First-principles data

An O atom (bonded to H and P; donating an H bond to O; one of 2 alike) of intact adsorbed BuPO3H2 on hydroxylated monoclinic ZrO2 (-111) facet with 4.5 μ-OH groups per nm² (coverage 0.75 per nm²) was studied in PBEsol ΔSCF on r2SCAN+rVV10 geometries (remark: its lab check passed, but had no case like this; at best metastable, as a reacted form is lower), where its O 1s binding energy (referenced to the vacuum level of the adsorbate-free surface, calibrated to one measured line) equals 537.28 eV and its O 1s BE shift from the substrate signal equals 2.45 eV.
Within HSE06 ΔSCF on r2SCAN+rVV10 geometries, a surface O atom (bonded to Mo of the adsorbate; 0.1 Å above the adsorbate-free surface's top heavy atom) beside intact adsorbed MoF6 on pristine β-Ga2O3(010) (coverage 0.73 per nm²) (remark: its lab check passed, but had no case like this; the surface is metastable, as it has a lower form; partly dissociated, with a bond stretched by over 18%; at best metastable, as a reacted form is lower; a bond of the surface opens; less sure, as electrons probably drifted into a level that the hole pulls down) is found to have an O 1s binding energy (referenced to the vacuum level of the adsorbate-free surface, calibrated to one measured line) of 537.22 eV and an O 1s BE shift from the substrate signal of 0.93 eV.